With DFT-PBEsol, we obtain for L10 FePt(110) surface (9.5 Å thick layer) a surface energy σ of 2.54 J m-2. With HSE06@PBE, we obtain for a neutral Te-on-Se antisite in a sheet of MoSeTe (36-atom cell) a calculated widest DOS gap near the Fermi level E_F of 1.772 eV and a calculated ε(lowest unoccupied) − ε(highest occupied) of 1.772 eV. With DFT (LDA), we obtain for a two-dimensional (2D) nanosheet of MgSn3O4 (Pmm2) (layer number N = 1) (remark: doubtful) a conduction band minimum below the vacuum level of 3.01 eV. Calculations on a neutral Ge-on-Si antisite defect (site 1 of 2) in ordered Sn0.2Si0.3Ge0.5 (Cm) (30-atom supercell, elemental reference states) with DFT-r2SCAN yield a formation energy E_f of -0.03 eV. With TPSS, we obtain for Ag3AsO4 (P-43n) (remark: doubtful) a mean density of states in a window of roughly ±0.4 eV centred on E_F of 0.089 states/eV per atom. Calculations on the (100) surface of Cu2Sb-type MnAlGe (P4/nmm) (5.8 Å film) with DFT-PBE yield a WF of 4.54 eV. Calculations on a film with its surfaces parallel to the (001) planes of Ta (thickness ~10 Å, Ti replacing the outermost Ta atoms) with DFT-PBE yield an average nearest-neighbor distance of 2.812 Å, a separation of the outermost nuclei along the surface normal of 7.986 Å and a distance from a substituted site to the nearest host atom in the film of 2.786 Å. With DFT-PBEsol, we obtain for a neutral Y-site vacancy in AgYO2 (P63/mmc) (32-atom supercell, elemental reference states) a formation energy E_f of 12.83 eV. With SevenNet-0 (machine-learned potential), we obtain for AlYO3(11-20) surface (P3m1) (5.0 Å thick layer) a surface energy σ of 0.27 J m-2. With DFT-PBEsol, we obtain for In2Al5AsSb6 (Cm) a volume per atom of 29.5 A^3/atom. Calculations on 2-MnP4(010) surface (10.7 Å thick layer) with MACE-MPA-0 (machine-learned potential) yield a surface energy σ of 0.76 J m-2. Calculations on Ge2Si2C (R3m) with PET-MAD-S 1.6 (machine-learned potential) yield an enthalpy of formation of 0.36 eV atom⁻¹.